{"formula": "Ca2SiS4", "sg": "Pnma, #62", "xc": "r²SCAN", "rms atomic displacement of calcium per Cartesian direction at 0 K [angstrom]": 0.055, "rms atomic displacement of silicon per Cartesian direction at 0 K [angstrom]": 0.049, "rms atomic displacement of sulfur per Cartesian direction at 0 K [angstrom]": 0.055}